| Crystal | Space group | System | Method | Remark | Result |
|---|---|---|---|---|---|
| Mg5Cu | P-62m | - | HSE06 | - | density of states within about 0.2 eV of the Fermi energy 0.240 states/eV per atom |
| CoPtNi3Al3 | P4mm | - | BEEF-vdW | - | density of states within about 0.4 eV of the Fermi energy 0.682 states/eV per atom |
| Au5Cu3Sn8 | P-3m1 | Si substituting for Sn (site 4 of 4), 1 in 24 | r²SCAN | - | a-axis lattice constant 4.264 Å; lattice parameter c 21.39 Å; average distance from the dopant site to its 6 nearest neighbors 2.620 Å; ΔV/V (per-atom volumes) -0.945 % |
| silver antimony telluride | P-3m1 | neutral vacant tellurium site (VTe) (next to 6 Sb), 36-site supercell | r²SCAN+D3(BJ) | doubtful: the cells may differ in a second way, such as a distortion that only some of them made, so their differences needn't come from the stated change | density of states within about 0.4 eV of the Fermi energy 0.385 states/eV per atom |
| NbWB(0 0 1) surface | Cmcm | 4.7 Å thin film | MGGAC | - | vacuum work function 3.96 eV |
| Bi2STeCl2 | P3m1 | iodine on the chlorine site (ICl) (site 1 of 2), 1 out of 8 | B3LYP | - | computed widest DOS gap near the Fermi level EF 1.774 eV; computed E_gap (HOMO-LUMO) 1.774 eV |
| Mg3Se2S | Cm | - | PBEsol | - | Voigt–Reuss–Hill shear modulus 15.99 GPa; Hill-averaged Young's modulus 43.44 GPa; νH 0.358; longitudinal wave velocity of the polycrystalline aggregate 4.975 km/s; polycrystalline shear wave velocity 2.339 km/s; Debye temperature (elastic) 268.4 K |
| PtSnV2Se8 | C2/m | - | HSE06+D3(BJ) | - | computed VBM–CBM gap 0.00 eV |
| VMoAs4 | Cm | phosphorus on the arsenic site (P_As) (next to 3 As, 2 Mo and 1 V), 1 out of 24 | LDA | - | density of states within about 0.4 eV of the Fermi energy 0.459 states/eV per atom |
| NbAu | P4/mmm | (110) surface, 10.0 Å film | PET-OMat-S (machine-learned potential) | - | surface energy γ 1.70 J/m^2 |
| LaNi2Ga | P63/mmc | - | PBEsol | - | average volume per atom 17.7 Å³/atom |
| Sc2Mn2CSi2 | I4/mmm | (100) surface, 5.7 Å film | r²SCAN+rVV10 | - | computed VBM–CBM gap 0.00 eV |
| FeSi2 | Cmce | V substituting for Fe (site 2 of 2), 1 in 16 | PBEsol | doubtful: the moment doesn't fit the electron count, so bands are partly filled on this k-mesh | total magnetization of the cell 0.769 μB; largest single-site spin moment (m_max) 0.136 μB |
| CaZrSiGeO7 | P1 | - | MACE-MPA-0 (machine-learned potential) | - | heat of formation -2.92 eV per atom |
| BaSrNiF6 | P3m1 | - | r²SCAN | - | computed VBM–CBM gap 3.53 eV |
| Ta4Mo | - | (100) film, about 11 Å thick ({210} on the underlying cubic axes), with Nb for the outermost Ta | WC | - | vacuum work function 3.53 eV |
| iron diboride | - | thin (10-10)-oriented layer, ~10 Å thick | WC | - | vacuum work function 4.45 eV |
| tricobalt boride(1 0 0) surface | Pnma | 5.1 Å thin film | HSE06 | - | magnetic moment 1.43 μB/atom |
| InSnI3 | C2/m | (110) surface, 8.6 Å film | HISS+SOC | - | CBM depth below vacuum 3.33 eV |
| WVS3Te | P3m1 | neutral vacant vanadium site (Va_V) (6-fold site), 36-site supercell | rVV10 | - | mean radial displacement of the defect's first coordination shell (positive outward) 0.400 Å; largest displacement magnitude among host-lattice atoms 1.038 Å |
| chromium silicon telluride | R-3 | germanium on the silicon site (GeSi), 1 out of 6 | r²SCAN+D3(BJ) | - | total magnetization of the cell 18 μB; largest single-site spin moment (m_max) 3.323 μB |
| RhPt8Pd2(1 0 0) surface | C2/m | 13.6 Å thin film | r²SCAN+SOC | doubtful: it includes the strain energy of another functional's geometry | surface energy γ 1.95 J/m^2 |
| Ta2NbMoCo8 | P3m1 | - | PBEsol | - | a-axis lattice constant 4.680 Å; lattice parameter c 7.630 Å |
| WCo2Ni | I-4m2 | - | HSE06 | doubtful: it includes the strain energy of another functional's geometry | heat of formation 0.10 eV per atom |